Simulation summary

compound	space group	case	method	remark	formation energy [eV/atom]
In5NAs4	I-4m2, no. 119	-	r2SCAN	-	-0.2
PbCdSeTe	Pmm2, no. 25	-	PBE	-	-0.4
Cs2RbGdCl6	Fm-3m, no. 225	-	PBE+U	-	-2.5
MoRe	Cmm2, no. 35	-	PBE	-	0.1
RhCo	R-3m, no. 166	-	PW91	-	0.1
AuGa2	P4/mmm, no. 123	-	PBEsol	-	-0.1
Ba3SeTe2	P-6m2, no. 187	ordered, space group P-6m2, 19% unlike pairs	PBE	doubtful: it includes the strain energy of another functional's geometry	-1.8
Fe3SSe2	P-6m2, no. 187	-	SevenNet-l3i5 (machine-learned potential)	-	-0.1